According to PBE0-D3(BJ), the gas-phase reaction CF → C + F has a d_reactant(C-F), leaving ligand of 1.269 angstrom, a total WMBO to the leaving ligand of 1.35, a compliance-based force constant of the bond that breaks of 769 N/m, a Bader charge of the leaving ligand in the reactant of -0.68 e and a ΔE_elec for dissociation into unrelaxed fragments of 562 kJ mol⁻¹. According to rev-vdW-DF2, the band of the antisymmetric deformation of CH3 bonded to C (2 modes per cell) at the reacting site after the step EtSH → SEt* + H* (EtSH dissociates at a bond to H) on bare Cu(111) (0.9 nm² cell) (remark: such values missed their lab check in r2SCAN+rVV10; the product may have lower forms) has an intensity-weighted average harmonic wavenumber of 1420 1/cm. At the transition-state theory on optB88-vdW//r2SCAN+rVV10 level, the reaction Zr(NMe2)4 → Zr(NMe2)3* + NMe2* (with further changes of bonds; Zr(NMe2)4 = tetrakis(dimethylamido)zirconium) on monoclinic ZrO2(-111), hydroxylated (4.5 bridging OH per nm²) (1.33 nm² supercell, gas pressure 10 Pa) (remark: r2SCAN+rVV10 missed its lab check on sticking probabilities; a lower path may exist; includes a rearrangement of the surface; with estimated vibrations) shows a base-10 logarithm of the unimolecular rate constant from the adsorbed state in s⁻¹ at 250 °C of 0.1. According to LAK ΔSCF on r2SCAN geometries, an In atom (neighbours O at 2.01, 2.04, 2.09 and 2.10 Å; nearest metal In at 3.16 Å; 2.5 Å from the defect) at interstitial H (charge +1; as a hydroxyl; nearest metals In at 2.5 Å, In at 2.7 Å, In at 2.8 Å, In at 2.8 Å and In at 2.9 Å) in amorphous In-Zn oxide (In:Zn = 5:1) (remark: not checked against measurements; a learned potential made the glass; without the cell's charged background, about 0.2 eV higher per unit of positive charge) has a ΔBE(In 3d) relative to the In mean in the defect-free film of 0.19 eV. According to RPBE//rev-vdW-DF2, CH3CHNHCH3 adsorbed on Ru(0001) (remark: the same calculation in rev-vdW-DF2 missed its lab check) has a formation energy relative to CH4(g), NH3(g) and H2(g) of 3.01 eV. According to harmonic transition-state theory on optB88-vdW//rev-vdW-DF2, the reaction Rh(EtCp)(chd)* + O* → Rh(cyclo[CH2CHCHCHCHCH])(EtCp)* + OH* on Rh(111) (chd: 1,3-cyclohexadiene) (remark: the same calculation in rev-vdW-DF2 missed its lab check on barriers) has a common logarithm of the rate constant of the forward reaction in s⁻¹ per site, at 200 °C and unit coverages of 2.0, a common logarithm of the rate constant of the forward reaction in s⁻¹ per site, at 300 °C and unit coverages of 3.9, a common logarithm of the rate constant of the forward reaction in s⁻¹ per site, at 400 °C and unit coverages of 5.3 and a log10 k_b (s⁻¹ per site, unit coverages) at 300 °C of -12.4. At the RPBE + transition-state theory with a kT/h prefactor level, a regular Si-O bond near the interface of SiO2 on the polar faces of GaN (1.3 Å into the amorphous SiO2 from interface 1, the Ga face, (0001), of GaN against SiO2, total charge 0, reaction: Si-O + H2O → Si-OH + H-O) (remark: one path at one site in one model; an end point may not be fully relaxed; more than one step, with one saddle converged; the products have a lower arrangement; not checked against measurements) shows a log10 of the ZPE-corrected reverse rate constant in s⁻¹ at 125 °C of -12.4 and a log10 of the ZPE-corrected reverse rate constant in s⁻¹ at 400 °C of -1.8. At the r2SCAN on r2SCAN+rVV10 geometries level, an F atom (in ClF2; bonded to Cl) of reacted ClF3 (split into ClF2 (on In and O) and F (on Zn)) on pristine surface of amorphous InGaZnO4 (adsorbate coverage of 0.86 per nm²) (remark: one small patch, and a learned potential made the glass; other products may be lower; less sure, as electrons probably drifted into a level that the hole pulls down) shows a Bader charge of F with the core hole (hole charge included) of 0.10 e and a Bader electron gain ΔN of the adsorbate in response to core ionization (overestimates the transferred charge) of 0.42. At the LC-ωPBE-D3(BJ)/SMD//B3LYP-D4 level, the aqueous reaction of HF with Si(NHSiH3)(NH2)2–NH2 (a molecular model of silicon nitride) to cleave the Si–N linkage (microsolvated by 3 extra waters, 1 mol/L etchant, associative route, not the most favorable path found) (remark: this method missed its lab check; ωB97M-V's Si-N barriers are far below those from measured etch rates) shows a free energy of activation ΔG_act (25 °C, max. rise from reactants or any prior minimum) of 28.9 kJ mol⁻¹. According to HISS, an O vacancy in amorphous Ga-Zn oxide (Ga:Zn = 5:1) (mean over samples) (remark: a learned potential made the glass; not checked against measurements) has an effective long-range hopping barrier with the deepest site as energy zero, charge +2 of 1.75 eV. At the HSE06 hybrid DFT level, substitutional Ga on the S site in freestanding GaS monolayer (remark: the defect holds the carrier little better than the perfect sheet does; such values missed their lab check) shows a (-/2-) CTL above the VBM of 3.91 eV, a (-/2-) CTL below the CBM of -0.67 eV and an ε(-1/-2) vs. vacuum of -2.87 eV. At the r2SCAN meta-GGA level, a self-supporting film (orientation (101), thickness 0.37 nm) of tetragonal Mo2N (dimolybdenum nitride) in #141 (6 atomic planes thick, molybdenum outermost on each side, initially 0.94 Å from the molybdenum–nitrogen plane beneath) (remark: magnetic here, unlike the bulk, perhaps spuriously) shows a relaxed d_1,2 (top layer = 1) of 0.656 angstrom, an optimized spacing between atomic layers 2 and 3 counted from the top surface (negative since the layers have crossed) of -0.154 angstrom and a relaxed d_3,4 (top layer = 1) of 1.273 angstrom. At the transition-state theory on r2SCAN-D4//PBE0-D3(BJ) level, the gas-phase reaction Rh(acnac)3 + NH3 → Rh(NH2)(acnac)2 + Hacnac (acnac: 4-methylamino-3-penten-2-onato) (remark: not checked against measurements; the saddle lies below the separated products; the barrier from the reactants' complex may be much higher) shows a common logarithm of the pseudo-unimolecular rate constant in s⁻¹ at 200 °C with the co-reactant at 100 Pa of -5.6, a common logarithm of the pseudo-unimolecular rate constant in s⁻¹ at 300 °C with the co-reactant at 100 Pa of -2.8 and a common logarithm of the pseudo-unimolecular rate constant in s⁻¹ at 400 °C with the co-reactant at 100 Pa of -1.3. According to B2GP-PLYP-D3(BJ)//ωB97X-D3(BJ), the gas-phase EI fragmentation pathway AsHBr + e⁻ → AsH + Br⁺ + 2e⁻ (remark: not checked against measurements) has a minimum energy thermochemically required for the reaction at 0 K of 14.24 eV. At the DD-PBE0 level, Cl_O in amorphous In-Ga-Zn-O (In:Ga:Zn = 1:2:1) (nearest neighbors of the original O atom: Zn (1.99 Å), In (2.16 Å), Ga (2.18 Å), In (2.23 Å), E_F = E_C, vs. ½Cl2 and ½O2) (remark: a learned potential made the glass; not checked against measurements; one site in one model) shows a defect formation energy, q = +1 of 2.40 eV. At the r2SCAN meta-GGA level, an O vacancy (charge +1; the missing O was bonded to 3 Ga; nearest metals Ga at 1.9 Å, Ga at 2.2 Å, Ga at 2.2 Å, Ga at 3.3 Å and In at 3.3 Å) in a-In-Ga-O (cation ratio In:Ga = 1:1) (remark: not checked against measurements; a learned potential made the glass; it may ionize in a larger cell; this form is never the stable one in HSE06) shows a second-moment width √M_2 of the full In, Ga and H ESR hyperfine envelope of 81.2 mT, an RMS field spread σ_B of the whole In, Ga and H EPR hyperfine pattern about its center of gravity (largest single-nucleus contribution excluded) of 32.8 mT and a normalized participation ratio of the spin density (~180-atom cell) of 0.050. At the r2SCAN+rVV10 level, the ligand transfer F* + AlCl2(CH3) → Cl* + AlFCl(CH3), which hands Cl to the added Al atom (originally bonded to 5 F) on (01-12) face of α-AlF3 after addition of one AlF3 formula unit (surface unit cell of 1.92 nm²) (remark: not checked against measurements) shows an adsorption energy E_ads prior to reaction, with negative values for exothermic adsorption of -2.81 eV, an overall reaction energy, separated reactants to separated products of 0.31 eV, a reaction energy with products still adsorbed, relative to the separated reactants of -1.60 eV, a desorption energy (E_des) of the gas-phase product of 1.90 eV and a ΔE_r between separated reactants and separated products, surface in its lowest-lying structure found of 0.07 eV. According to ωB97M-V//ωB97X-D3(BJ), Br⁺ loss from the rearranged gas-phase CHFBrI⁺ ion to give CHFI (remark: not checked against measurements) has a fragmentation energy at 0 K of 4.74 eV. According to r2SCAN meta-GGA, the Σ3 (111)[1-10] symmetric tilt grain boundary in rock-salt MgO (remark: not checked against measurements) has a W_sep (work of separation) of 4.37 J m⁻². At the r2SCAN ΔSCF on HSE06 geometries level, an O atom (bonded to 2 Si at 1.70 to 1.71 Å and 1 Zr at 2.36 Å; 1.4 Å into the amorphous SiO2 from the interface) in a stack of amorphous SiO2 capped with amorphous Hf0.5Zr0.5O2 (remark: atoms' shifts narrowly missed their lab check; one small model of the interface; includes this model's interface dipole) shows an O 1s core-level shift with respect to the mean binding energy in the a-Hf0.5Zr0.5O2 interior of 2.33 eV. At the PBE0-D3(BJ) level, gaseous MoF5(OMe) shows an electric dipole moment of 4.73 D, an energy of the highest-lying occupied molecular orbital of -10.47 eV, a theoretical HOMO-LUMO energy gap of 5.83 eV, a zero-point vibrational energy of 142.8 kJ mol⁻¹, a standard molar entropy at 298 K of 415 J/(mol K) and a harmonic vibrational frequency of the most intense IR band of 716 1/cm. According to B2GP-PLYP-D3(BJ)//ωB97X-D3(BJ), the gas-phase dissociative electron attachment e⁻ + BMe(OtBu) → BMe + OtBu⁻ (remark: not checked against measurements) has a minimum energy thermochemically required for the reaction at 0 K of 3.03 eV. At the rev-vdW-DF2//r2SCAN+rVV10 level, the reaction O-SiMe3* + H → O-SiMe2* + CH4 (ligand's removal by a hydrogen atom; following O-H* + SiMe3(NMe2) → O-SiMe3* + HNMe2; the grafted Si is bonded to one O of the surface) on α-cristobalite SiO2(101) surface with a single-silanol density of 4.9 nm⁻² (surface cell area 1.63 nm²) (remark: not checked against measurements; a lower path may exist) shows a surface reaction barrier from the adsorbed reactant, E_act of 0.69 eV, a ΔE‡ measured from the infinitely separated reactants of 0.67 eV and a reverse activation barrier measured from the adsorbed final state of 1.57 eV. At the rev-vdW-DF2 level, cyclo[CH(SiCl2)CHCHCHCH] adsorbed on Si-terminated ZrSi2(021) (axes c < a < b) (remark: this method missed its lab check) shows a formation energy referenced to gas-phase HCl, SiH4, CH4 and H2 of 2.85 eV. At the r2SCAN meta-GGA level, V_N near the Si3N4/Al0.25Ga0.75N interface on the polar faces of Al0.25Ga0.75N (1.5 Å into the amorphous Si3N4 from interface 1, the metal face, (0001), of Al0.25Ga0.75N against Si3N4, total charge +2, reaction: H in the N vacancy → the vacancy + H on a nearby anion) (remark: one path at one site in one model; only H's modes are counted; not checked against measurements) shows a ZPE correction to the forward barrier (H) of -0.091 eV, a zero-point energy of the transition state minus that of the reactant state, with deuterium of -0.065 eV, a ΔZPE of the reverse barrier with hydrogen of -0.189 eV, a zero-point correction to the reverse barrier with deuterium of -0.134 eV, a zero-point energy of the products minus that of the reactants, with hydrogen of 0.098 eV and a zero-point energy correction to the reaction energy, with deuterium of 0.069 eV. According to ωB97M-V//ωB97X-D3(BJ), the gas-phase dissociation SnMe3(dmp) → SnMe2(dmp) + CH3 (dmp: 3-dimethylaminopropyl) (remark: not checked against measurements) has an energy required to break the bond at T = 0 K of 2.94 eV. According to DFT (PBEsol), the band of the bend of OH bonded to two Al (the 3rd highest in wavenumber of 3 such; one mode per cell) at the reacting site before the step O-H* + SiMe2(NMe2)2 → O-SiMe2(NMe2)* + HNMe2 on hydroxylated α-Al2O3(0001), with 15.3 bridging OH per nm² (1.4 nm² cell) (remark: such values missed their lab check in r2SCAN+rVV10; less sure, as it couples to atoms that were held) has a harmonic normal-mode frequency of 738 1/cm. At the DFT (PBEsol) level, Ni incorporated on the Si sublattice where Si-terminated NiSi2(111) meets Ta-terminated WC-type TaN(0001) in a coincidence lattice (Γ = 1/0.88 nm⁻² (antisite atoms), 7:12 surface-cell registry, azimuthal rotation 10.9°, TaN strained -1% and -1%) (remark: the same calculation in r2SCAN missed its lab check; an idealized interface, with no sites tried inside the TaN; the conductor would break within itself first) shows a Rice–Wang ΔW per antisite atom segregated to the NiSi2 fracture surface (negative if embrittling) of 0.11 eV. At the r2SCAN meta-GGA level, polar Pca2₁ orthorhombic HfO2 (on a (001) polar-phase template at 0% epitaxial strain, each phase in its own minimum-energy orientation) (remark: not checked against measurements) shows an energy referenced to the polar Pca21 film of 0.0 meV per formula unit. According to rev-vdW-DF2, Ta adlayer on the Al-terminated Al3Ta(110) surface (1.4 nm² surface supercell) (remark: lies above a mixture of thinner and denser layers in rev-vdW-DF2) has a Δq_Bader per adsorbate (mean, negative for electron gain) at 15.8 nm⁻² of -0.15 e. According to r2SCAN meta-GGA, a Zn atom (bonded to 3 O; to 4 O without the defect; 3.11 Å from the defect) at interstitial H (charge -1; as a hydroxyl; nearest metals In at 2.6 Å, In at 2.7 Å, In at 2.7 Å, Zn at 2.9 Å and Zn at 3.1 Å) in a-In-Zn-O (cation ratio In:Zn = 1:1) (remark: not checked against measurements; a learned potential made the glass; metals trap two of the electrons, and in HSE06 such forms are almost never as stable as charge +1; includes a lasting rearrangement of the glass; without the cell's charged background, about 0.2 eV higher per unit of positive charge; with the core hole its sign may differ) has a Zn 1s BE shift (initial state only) vs. mean Zn BE of the defect-free film of 0.65 eV and a Zn 1s binding energy shift without final-state effects, relative to the same atom in the absence of the defect of 0.90 eV. At the PBE0-D3(BJ) level, gaseous OsCp2 shows an electric dipole moment of 0.00 D, an energy of the highest-lying occupied molecular orbital of -5.81 eV, a theoretical HOMO-LUMO energy gap of 5.66 eV, a zero-point vibrational energy of 445.9 kJ mol⁻¹, a standard molar entropy at 298 K of 366 J/(mol K) and a harmonic vibrational frequency of the most intense IR band of 845 1/cm.